Simulation summary

V3S3SeTe2 (No. 8), on the lattice of Mo3S3SeTe2 / r²SCAN+D3(BJ) / ⟨dNN⟩ 2.439 Å / average nearest-neighbor distance at the 6-coordinate V site 2.491 Å
Lu3GaAlN5 (No. 107), on the lattice of Sc3GaAlN5 / r2SCAN meta-GGA / ⟨dNN⟩ 2.099 Å / average nearest-neighbor distance at the 6-coordinate Lu site 2.204 Å
SrO (No. 194), on the lattice of BaO / r2SCAN meta-GGA / ⟨dNN⟩ 2.741 Å / average nearest-neighbor distance at the 6-coordinate Sr site 2.741 Å
2-MnP4 (P-1), +2% biaxial strain in the (010) plane, other dimensions held / HSE06 hybrid DFT / ⟨dNN⟩ 2.220 Å / shortest P nearest-neighbour distance 2.201 Å / distance from P to its farthest first-shell neighbor 2.362 Å
Pt3Al (Pm-3m), -2.25% uniaxial strain along [111], other dimensions held / r2SCAN meta-GGA / ⟨dNN⟩ 2.709 Å / shortest Pt nearest-neighbour distance 2.709 Å / distance from Pt to its farthest first-shell neighbor 2.750 Å
Ba2GdTaO6 (No. 225), on the lattice of Ba2ScTaO6 / DFT (PBEsol) / ⟨dNN⟩ 2.155 Å / average nearest-neighbor distance at the 6-coordinate Gd site 2.157 Å
WPtRu (P4/nmm), on the lattice of WPtCu / r2SCAN meta-GGA / ⟨dNN⟩ 2.614 Å / average nearest-neighbor distance at the 12-coordinate Ru site 2.675 Å
CaMg2P2O8 (No. 147), on the lattice of SrMg2P2O8 / r2SCAN meta-GGA / ⟨dNN⟩ 1.673 Å / average nearest-neighbor distance at the 6-coordinate Ca site 2.498 Å
Cs2Te5 (No. 12), on the lattice of Rb2Te5 / r2SCAN meta-GGA / ⟨dNN⟩ 3.096 Å / average nearest-neighbor distance at the 10-coordinate Cs site 3.919 Å
TlInS (No. 63), -2.4% biaxial strain in the (001) plane, other dimensions held / r2SCAN meta-GGA / ⟨dNN⟩ 2.734 Å / shortest S nearest-neighbour distance 2.579 Å / distance from S to its farthest first-shell neighbor 2.579 Å
Cs2SrF4 (I4/mmm), +1% biaxial strain in the (001) plane, other dimensions held / r2SCAN meta-GGA / ⟨dNN⟩ 2.529 Å / shortest Cs nearest-neighbour distance 2.868 Å / distance from Cs to its farthest first-shell neighbor 2.868 Å
ordered Sn0.5Si0.5PbO4 (No. 12), on the lattice of SnGe2SiO8 / r2SCAN meta-GGA / ⟨dNN⟩ 1.823 Å / average nearest-neighbor distance at the 6-coordinate Pb site 2.038 Å
ordered CaCuP0.5As0.5 (No. 187), +1.6% uniaxial strain along [1-100], other dimensions held / r2SCAN meta-GGA / ⟨dNN⟩ 2.603 Å / shortest P nearest-neighbour distance 2.371 Å / distance from P to its farthest first-shell neighbor 2.394 Å
A15 Nb3Rh, +2% biaxial strain in the (111) plane, other dimensions held / r2SCAN meta-GGA / ⟨dNN⟩ 2.681 Å / shortest Rh nearest-neighbour distance 2.898 Å / distance from Rh to its farthest first-shell neighbor 2.934 Å
2H delafossite CuAlO2, +1.6% biaxial strain in the (10-10) plane, other dimensions held / HSE06 hybrid DFT / ⟨dNN⟩ 1.898 Å / shortest O nearest-neighbour distance 1.893 Å / distance from O to its farthest first-shell neighbor 1.932 Å
Sb3GaN2As2 (Amm2), on the lattice of In3GaN2As2 / r2SCAN meta-GGA / ⟨dNN⟩ 2.236 Å / average nearest-neighbor distance at the 2-coordinate Sb site 2.187 Å
V3S4Se2 (No. 156), on the lattice of Sn3S4Se2 / r²SCAN+D3(BJ) / ⟨dNN⟩ 2.469 Å / average nearest-neighbor distance at the 6-coordinate V site 2.495 Å
Fe3Si (No. 225), -2.4% uniaxial strain along [001], other dimensions held / r2SCAN meta-GGA / ⟨dNN⟩ 2.416 Å / shortest Si nearest-neighbour distance 2.416 Å / distance from Si to its farthest first-shell neighbor 2.416 Å
NiAu3 (P4/mmm), -4.5% biaxial strain in the (001) plane, other dimensions held / r2SCAN meta-GGA / ⟨dNN⟩ 2.623 Å / shortest Au nearest-neighbour distance 2.566 Å / distance from Au to its farthest first-shell neighbor 2.838 Å
Sr2GaGe (Amm2), on the lattice of Ca2GaGe / r2SCAN meta-GGA / ⟨dNN⟩ 2.847 Å / average nearest-neighbor distance at the 7-coordinate Sr site 3.175 Å
WTaRuNi (No. 47), on the lattice of WMoRuNi / r2SCAN meta-GGA / ⟨dNN⟩ 2.688 Å / average nearest-neighbor distance at the 12-coordinate Ta site 2.692 Å
GaAl5PAs5 (No. 156), +2.4% biaxial strain in the (0001) plane, other dimensions held / r2SCAN meta-GGA / ⟨dNN⟩ 2.470 Å / shortest P nearest-neighbour distance 2.400 Å / distance from P to its farthest first-shell neighbor 2.463 Å
BaRh2Cu3 (No. 191) / r2SCAN meta-GGA (remark: doubtful) / ⟨dNN⟩ 2.668 Å / a 5.190 Å / average nearest-neighbor distance at the 8-coordinate Cu site 2.605 Å
Hf2SnN (P63/mmc), on the lattice of Ti2SnN / r2SCAN meta-GGA / ⟨dNN⟩ 2.338 Å / average nearest-neighbor distance at the 3-coordinate Hf site 2.174 Å